With r2SCAN+rVV10, we obtain for Ca-substituted wurtzite ZnO (25% cation-site substitution) (biaxially strained (-1%) (0001) film, single Zn36Ca12O48 SQS, coherent polarization reversal through the layered hexagonal phase) a mean anion travel with respect to the cation sublattice of 1.196 Å and a path-averaged Z* per anion of -2.00 e.
Calculations on polar orthorhombic (Pca21) ZrO2 ((101) film at +3% in-plane biaxial strain, single-domain switching, polar and nonpolar (spacer) layers trading places) with r2SCAN+rVV10 yield a mean anion travel with respect to the cation sublattice of 0.477 Å and a path-averaged Z* per anion of -1.92 e.
Calculations on HfO2 in the polar orthorhombic phase (space group Pca2_1, No. 29) with uncompensated V_O on 3.12% of O sites ((111) film, biaxial strain of 0%, Hf32O62 cell, uniform switching where the spacer layers take over the polar role and vice versa) with r2SCAN+rVV10 yield a mean anion travel with respect to the cation sublattice of 0.578 Å and a path-averaged Z* per anion of -2.01 e.
Calculations on polar Pca2₁ Hf0.5Zr0.5O2 containing Ag on 6.25% of cation sites together with compensating O-site vacancies on 4.69% of O sites (fully relaxed, one Hf15Zr15Ag2O61 SQS, uniform shift-across (SA) switching path through Pbcm, O passing through the cation planes) with r2SCAN+rVV10 yield a mean anion travel with respect to the cation sublattice of 0.734 Å and a path-averaged Z* per anion of -1.98 e.
With r2SCAN+rVV10, we obtain for polar orthorhombic (Pca21) HfO2 with In on 6.25% of the cation sites and compensating vacancies on 1.56% of the O sites ((001) film at -2% biaxial strain, one quasi-random Hf30In2O63 cell, uniform polarization reversal with the polar and spacer layers swapping roles) a mean anion travel with respect to the cation sublattice of 0.567 Å and a path-averaged Z* per anion of -2.02 e.
With r2SCAN+rVV10, we obtain for ZrO2:(Y,V) in the polar Pca2₁ phase, on 9.38% and 9.38% of cation sites respectively (σ = 0, one Zr26Y3V3O64 SQS supercell, coherent polarization reversal with polar/spacer layer exchange) (remark: the polar phase is strongly distorted) a mean anion travel with respect to the cation sublattice of 0.415 Å and a path-averaged Z* per anion of -1.98 e.
With r2SCAN+rVV10, we obtain for polar orthorhombic (Pca21) HfO2 with Sr on 3.12% of the cation sites and compensating vacancies on 1.56% of the O sites ((001) film at +2% biaxial strain, one quasi-random Hf31SrO63 cell, uniform polarization reversal through the tetragonal structure) (remark: the tetragonal structure is no minimum here, so the path may pass by others) a mean anion travel with respect to the cation sublattice of 0.491 Å and a path-averaged Z* per anion of -1.86 e.
With r2SCAN+rVV10, we obtain for polar Pca2₁ HfO2 containing Nd on 6.25% of cation sites together with compensating O-site vacancies on 1.56% of O sites (ε = -2% (biaxial), (111) film, Hf30Nd2O63 SQS supercell, uniform P reversal, spacer and polar layers trading places) a mean anion travel with respect to the cation sublattice of 0.559 Å and a path-averaged Z* per anion of -1.95 e.
With r2SCAN+rVV10, we obtain for charge-compensated La/Y co-doped polar orthorhombic HfO2 (Pca2_1) with La on 3.12% and Y on 3.12% of cation sites and vacancies on 1.56% of O sites (fully relaxed, one Hf30LaYO63 SQS, uniform shift-across (SA) switching path through Pbcm, O passing through the cation planes) a mean anion travel with respect to the cation sublattice of 0.689 Å and a path-averaged Z* per anion of -2.05 e.
With r2SCAN+rVV10, we obtain for polar Pca2₁ Hf0.25Zr0.75O2 containing Y on 6.25% of cation sites together with compensating O-site vacancies on 1.56% of O sites (σ = 0, one Zr23Hf7Y2O63 SQS supercell, coherent polarization reversal with polar/spacer layer exchange) a mean anion travel with respect to the cation sublattice of 0.528 Å and a path-averaged Z* per anion of -1.97 e.
With r2SCAN+rVV10, we obtain for charge-compensated Al/Gd co-doped polar orthorhombic Hf0.5Zr0.5O2 (Pca2_1) with Al on 6.25% and Gd on 6.25% of cation sites and vacancies on 3.12% of O sites (fully relaxed, one Hf14Zr14Al2Gd2O62 SQS, uniform shift-across (SA) switching path through Pbcm, O passing through the cation planes) a mean anion travel with respect to the cation sublattice of 0.835 Å and a path-averaged Z* per anion of -2.02 e.
Calculations on Mg and Si co-doped wurtzite Al0.67Sc0.33N (4.17% and 4.17% of cation sites, respectively) (stress-free, one Al28Sc16Si2Mg2N48 SQS, homogeneous ferroelectric reversal along the path through the layered-hexagonal nonpolar reference) with r2SCAN+rVV10 yield a mean anion travel with respect to the cation sublattice of 1.062 Å and a path-averaged Z* per anion of -3.03 e.